## clean Y2O3(111) (bixbyite, space group Ia-3), surface Y atom (bonded to 5 O, and to O of the adsorbate; 0.8 Å below the adsorbate-free surface's top heavy atom; one of 2 alike) beside reacted MeOH (split into CH3O (on Y) and H (on O)), at a coverage of 0.52/nm²
PBEsol ΔSCF on r2SCAN+rVV10 geometries results
remark: its lab check passed, but had no case like this; other products may be lower; less sure for a transition metal in a compound
EB(Y 3d5/2) − EB(substrate Y 3d5/2): 0.28 eV

## single-layer MoS2 with an amorphous Al2O3 overlayer, S vacancy (charge -1; spin moment 1 μB; 1.6 Å into the monolayer MoS2 from the interface; nearest its centre are Mo at 2.3 Å, Mo at 2.5 Å and Mo at 2.5 Å) in a stack
PBEsol on HSE06+D3(BJ) geometries results
remark: atoms' shifts narrowly missed their lab check; one small model of the interface
initial-state Mo 3d BE with the defect minus that without it, for one atom 3.9 Å from the defect center: -0.37 eV
initial-state Mo 3d BE with the defect minus that without it, for one atom 4.0 Å from the defect center: -0.36 eV
initial-state Mo 3d BE with the defect minus that without it, for one atom 4.1 Å from the defect center: -0.38 eV
initial-state S 2p BE with the defect minus that without it, for one atom 4.3 Å from the defect center: -0.37 eV
initial-state S 2p BE with the defect minus that without it, for one atom 4.4 Å from the defect center: -0.38 eV
mean initial-state S 2p core-level shift (CLS) in binding energy due to the defect for 2 atoms at 4.5 Å from its centre: -0.38 eV

## the transition state of the gas-phase ligand exchange CoCl2 + SiH2I2 → CoClI + SiH2ClI, quartet path
ωB97X-D3(BJ) results
magnitude of the imaginary wavenumber: 189 cm-1
Co–I bond length (additional bond between the reactants): 2.72 Å
Mayer bond index of the additional Co–I bond joining the two reactants: 0.46
Hirshfeld group charge Q of the atoms originating from the first reactant: -0.16 e
net spin population on the first reactant fragment: 2.83

## one I atom filling a single Ti vacancy 5.1 Å beneath the Si/Ti-terminated (210) facet of TiSi, cell axes ordered b < c < a
r2SCAN+rVV10 on rescaled rev-vdW-DF2 geometries results
remark: the same calculation in rev-vdW-DF2 missed its lab check on pure metals
formation energy of substitutional I on the Ti site relative to HI(g) − 1/2 H2(g) and Ti(s): 6.90 eV

## m-Hf0.5Zr0.5O2 (111) slab in vacuum (P21/c, 6 cation layers), Sr-doped on Hf sites, 1 Sr and 1 O vacancy per 49 Å² cell, Hf and Zr alternating by plane, bare, dopants in the outermost cation layer
r2SCAN+rVV10 results
remark: not checked against measurements; the k-mesh can miss a band edge
ionisation potential of the dopant-side surface: 6.64 eV
ionization energy (IE) on the side opposite the dopants: 7.10 eV
dopant-side electron affinity: 2.45 eV
electron affinity (E_vac − EC), far face: 2.91 eV
calculated band gap (counting any surface states): 4.19 eV

## RuTi in Pm-3m, vacancy-mediated Si diffusion, occupying the Ru lattice site, associated with a missing Ru atom
PBEsol on r2SCAN geometries results
remark: not checked against measurements; a structure wasn't relaxed in its final electronic state; an upper bound; activation energies built on it missed their lab check
migration barrier in all three dimensions: 4.02 eV
highest saddle-point energy for solute jumps, relative to the most stable solute–vacancy pair: 2.26 eV

## non-crystalline In–Ga–Zn oxide with [In]:[Ga]:[Zn] = 2:3:1, O atom (of a hydroxyl; neighbours Ga at 1.84 Å (which has 4 O), In at 2.13 Å (6 O); H at 1.029 Å; 1.03 Å from the defect) at interstitial H (charge -1; as a hydroxyl; nearest metals Ga at 2.1 Å, Ga at 2.3 Å, In at 2.4 Å, Zn at 2.7 Å and Zn at 3.2 Å)
r²SCAN results
remark: such values missed their lab check; a learned potential made the glass; the structure isn't a minimum in HSE06; metals trap two of the electrons, and in HSE06 such forms are almost never as stable as charge +1
¹⁷O QCC (C_Q): 6.59 MHz
quadrupolar asymmetry parameter ηQ: 0.29

## additional Br atom in a-Ti37Al27C36, in one cell, at the highest saddle of the easiest endless path, with nearby atoms Al 2.44, Al 2.53, Ti 2.55, Ti 2.56, Ti 2.86, Ti 3.25 Å away, without zero-point energy
RPBE on rescaled r2SCAN geometries results
remark: not checked against measurements; a site's energy may be too low, if the glass itself settled; a most stable site has a host atom moved to another place, and a lower one may have been missed; the chain of hops may not join up in DFT; for H in metallic glasses such barriers are mostly above the measured ones; a learned potential made the glass
activation energy of the diffusion coefficient: 2.25 eV

## a single Cr adatom on bare GaN(10-10)
transition-state theory on rev-vdW-DF2 with r2SCAN+rVV10's prefactor results
remark: the same calculation in r2SCAN+rVV10 missed its lab check on barriers; the adatom is metastable, as it's lower once it enters or rearranges the surface; assumes that the spin changes freely along the path; the prefactor is assumed, and may be tenfold off
hopping rate per path in the easiest direction at 25 °C: 2.4e+07 s⁻¹
hopping rate per path in the easiest direction at 100 °C: 3.1e+08 s⁻¹
hopping rate per path in the easiest direction at 250 °C: 5.8e+09 s⁻¹
hopping rate per path in the easiest direction at 400 °C: 3e+10 s⁻¹

## monoclinic HfO2 in P21/c, F on O's site next to Y on Hf's site, charge +1, spin 1/2, on the O site with 3 Hf at a mean 2.08 Å, about C1 symmetry, nucleus: F with 2 Hf at 2.11 to 2.26 Å and 1 Y at 2.23 Å, part of the defect, 2.82 Å from the atom with the most spin
PBEsol on HSE06 geometries results
atomic spin population (Voronoi partitioning): 0.002 electrons

## fluorinated bixbyite In2O3(111) with 3.4 bridging F per nm², recoil ejection of InF from the surface, one trajectory at a recoil energy of 12.94 eV, collective outward-normal kick to InF including bridging ligands, 3 In-O, 2 In-F and 2 F-In surface bonds, In 1.50 Å below the highest atom, 1.78 nm² cell, 0 K
r2SCAN molecular dynamics results
potential energy gain after 139.3 fs: 9.75 eV
potential energy gain after 178.28 fs: 9.83 eV
potential energy gain after 226.28 fs: 10.58 eV
potential energy gain after 289.28 fs: 10.38 eV

## reaction SiH2Cl2* → SiH2Cl* + Cl* on Si-terminated PtSi(011) (axes b < a < c) precovered with 4.4 PF3 per nm², 1.58 nm² surface supercell
harmonic transition-state theory on optB88-vdW//rev-vdW-DF2 results
remark: the same calculation in rev-vdW-DF2 missed its lab check on clean surfaces' barriers; the layer has a lower arrangement that the search missed; the surface itself rearranges; the layer rearranges into a higher form than its reference, and a lower one may exist; the search may have missed a lower arrangement of the layer
log10(kf/s⁻¹) at 200 °C: 4.9
log10(kf/s⁻¹) at 300 °C: 6.1
log10(kf/s⁻¹) at 400 °C: 6.9
log10(sr) at 300 °C, with sr the reactive sticking coefficient without blocking by the layer: -6.8

## Al4Sb3As in P-43m, substitutional Au on the Al site (AuAl), atomically ordered alloy
DD-RSH-CAM results
remark: spin-orbit coupling matters here, and is left out; less sure for a partly filled d or f shell
trap level Et − Ev (0/-): 0.46 eV
trap depth Ec − Et (0/-): 1.01 eV
trap level Et − Ev (-/2-): 0.91 eV
trap depth Ec − Et (-/2-): 0.56 eV

## amorphous Al2O3 film on amorphous In3GaZn2O8, O atom (bonded to 2 Ga at 1.81 to 1.91 Å and 1 Zn at 1.94 Å; 2.7 Å from the defect's centre; 2.3 Å into the amorphous In3GaZn2O8 from the interface) at an O vacancy with added NH (charge +3; spin moment 1 μB; 1.0 Å into the amorphous In3GaZn2O8 from the interface) in a stack
HSE06 ΔSCF results
remark: atoms' shifts narrowly missed their lab check; one small model of the interface; the mean of any spin-split line; includes a wider rearrangement of the stack; atoms move off their sites
O 1s chemical shift relative to the same atom in the absence of the defect: 0.49 eV

## Ta2C in P-3m1, Na migration by the interstitial mechanism
r²SCAN results
Bader charge of Na in the lowest-energy configuration: 0.59 e
Na magnetic moment in the lowest-energy configuration: 0 Bohr magnetons
relaxation volume in the lowest-energy state: 16.1 Å³
minimum Na-Ta distance in the ground state: 2.38 Å
minimum Na-C distance in the ground state: 2.44 Å

## corundum (Al2O3), vacancy-Y pair (VO–YAl), net magnetization 0 μB (q = 0), 1 μB (q = -1)
HSE results
remark: such barriers missed their lab check, and real ones can be far lower
classical barrier for electron capture at charge state 0 (configuration-coordinate diagram): 0.00 eV
Marcus-theory energy barrier to electron capture, initial charge 0: 0.00 eV

## bare (001) facet of the β polymorph of Mo2N, ordered monolayer of the carboxylic acid C9H18O2 (R-COOH → RCOO* + ½ H2, R = octyl), areal density 5.54 nm⁻², 1-molecule supercell
optB88-vdW on rev-vdW-DF2 geometries results
remark: not checked against measurements; r2SCAN+rVV10's magnetism here may be an artefact; noisy by about 0.05 eV
bare-substrate work function: 4.15 eV

## inverse spinel Zn2SnO4 in P4_122, Ag interstitial (Ag_i)
r2SCAN with HSE06 band edges results
remark: a lower state may be missing
q_min (lowest stable charge state): 0.00 e

## FeCl2(10-14), top Fe atom (originally bonded to 5 Cl) carrying 1 I (the surface has 1 Cl fewer), surface unit cell of 1.50 nm²
r2SCAN+rVV10 results
Bader charge q of the iron atom: 1.24 e
outward relaxation of the Fe atom: 0.07 Å
bond length from the Fe atom to its nearest bonded surface atom: 2.32 Å
number of bonds still linking the Fe atom to the surface: 4

## luzonite Ga3AlAs4, Ar interstitial (Ar_i), atomically ordered alloy
r2SCAN with HSE06 band edges results
remark: a lower state may be missing
stable dopant charge state q (the only one): 0.00 e

## Pt2Si in I4/mmm, suspended (112)-oriented film, 1.22 nm in thickness,, number of atomic layers: 6, T: 300 K, transport axis: [1-10]
PBEsol + non-self-consistent spin-orbit coupling on rescaled r2SCAN geometries results
remark: not checked against measurements
G_ball/W: 5.82 G₀/nm
ballistic conductance per unit area: 0.370 ×10¹⁵ S/m²
ballistic conductance per unit area normalised by its bulk value: 0.719
(σ/τ)/(σ/τ)_bulk at equal constant τ: 0.360

## PtAl2 in Fm-3m, bound Cl–vacancy pair, with the vacancy on the Pt site,
PBEsol on rescaled r2SCAN geometries results
remark: not checked against measurements; the lowest interstitial has a host atom off its site, which may take a high barrier to reach; in the undisturbed crystal it would dissolve less, bind to vacancies much more strongly and perhaps move faster
log₁₀ cv for 50% Cl trapping at 100 °C (cv in vacancies per host atom): -25.9
log₁₀ cv for 50% Cl trapping at 400 °C (cv in vacancies per host atom): -14.4
log₁₀ cv for 50% Cl trapping at 800 °C (cv in vacancies per host atom): -9.1

## HfSiO4 in I4_1/amd, substitutional Co on the Hf site (CoHf), charge 0, spin 5/2, about Cs symmetry, nucleus: O with 1 Si at 1.66 Å and 1 Hf at 2.15 Å, 2.78 Å from the atom with the most spin
HSE results
¹⁷O Fermi contact term: -9.77 MHz
uniaxial hyperfine constant b of the oxygen-17 nucleus (A∥ = a + 2b): -23.4 MHz
¹⁷O nuclear quadrupole coupling e²Qq/h: -12.8 MHz
electric field gradient asymmetry parameter: 0.66
atomic spin population (Voronoi partitioning): 0.738 electrons
Ns↑ − Ns↓ in the atom's PAW sphere: 0.012 electrons

## SiO2 on Si0.5Ge0.5(001) strained to Si, Si dangling bond (backed by two Si and one Ge, a centre of the Pb family) near the interface, 0.9 Å into the Si0.5Ge0.5 from interface 1, total charge 0, reaction: Si-H + HF → Si-F + H2
HSE results
remark: one path at one site in one model; not checked against measurements
barrier for the forward reaction: 1.60 eV

## perovskite CaTiO3 with 1 Bi for Ca and 1 Sc for Ti in 8 formula units, one quasi-random cell, stress-free, space group P1, pseudocubic axes a ≤ b ≤ c
LDA results
remark: the same calculation in PBEsol on the r2SCAN+rVV10 structure missed its lab check
ε∞,aa: 6.22
electronic dielectric constant ε∞ along b: 6.27
high-frequency dielectric constant along c: 6.16

## cleavage of adsorbed SiI3 into adsorbed SiI2 and one I adatom on the Si-terminated (021) face of TiSi2 in the C49 structure (lattice constants ordered a < c < b)
rev-vdW-DF2 results
remark: this method missed its lab check; the surface itself rearranges; an adsorbate has partly split; DFT didn't follow the whole path; the saddle is mainly another motion than the bond's breaking
activation energy from the adsorbed reactant: 0.23 eV

## Zr at the Cu(111)/Al-terminated wurtzite AlN(0001) coincidence interface, substitution at the most open Cu site, coverage one solute per 0.72 nm², 13 and 9 surface cells matched, relative rotation 13.9°, AlN strained -2.2% and -2.2%
r²SCAN results
remark: not checked against measurements; an idealized interface, with no sites tried inside the AlN
ΔE_seg (bulk Cu substitutional reference, negative = exothermic segregation): -0.07 eV

## bare NiSi(010), in the setting Pnma, whose b is the shortest axis, F atom (bonded to Ta, and to Ni of the surface) of intact adsorbed TaF5, coverage 0.89 per nm²
PBEsol ΔSCF on r2SCAN+rVV10 geometries results
remark: not checked against measurements; the thin slab distorts; the surface is metastable, as it has a lower form; partly dissociated, with a bond stretched by over 18%; at best metastable, as a reacted form is lower
ΔEB(F 1s) + Φ(adsorbate-free surface), relative to the average over 5 F bonded to Ta in gaseous TaF5: -3.33 eV

## cubic diamond (C), vacancy-Ge pair (VC–GeC), charge +1, spin 1/2, about C2h symmetry, nucleus: C with 4 C at 1.54 to 1.56 Å, 2.46 Å from the atom with the most spin, mean of 2 alike
r2SCAN on HSE06 geometries results
atomic spin population (Voronoi partitioning): 0.017 electrons

## antipolar orthorhombic (Pbca) ZrO2 with Be on 3.12% of the cation sites and compensating vacancies on 1.56% of the O sites, clamped to the polar phase's (001) plane at -2% biaxial strain, in its own lowest orientation, one quasi-random Zr31BeO63 cell
LDA results
remark: not checked against measurements
relative energy with respect to the ferroelectric Pca2_1 film: -44.6 meV per formula unit

## anatase TiO2 with 4 Mg for Ti and 8 Sb for Ti in 12 formula units, lowest arrangement found, stress-free, space group Cm
GGA-PBEsol results
remark: not checked against measurements
lowest zone-center optical phonon frequency of the 36-atom cell without LO-TO splitting: 90 cm-1
highest Γ-point optical phonon frequency (36-atom cell, without LO-TO splitting): 804 cm-1

## wet-etch hydrolysis of the Si-O bond of Si(CH2SiH3)(OH)2-OSiH3 by water with H3PO4 as helper (cluster stand-in for a low-k film or silane monolayer), with 3 extra explicit water molecules and 1 M etchant, via an associative route other than the lowest route identified
r2SCAN-D4/SMD//B3LYP-D4 results
remark: this method missed its lab check
Gibbs free energy barrier at 25 °C (largest rise from the reactants or any preceding minimum): 85.3 kJ mol⁻¹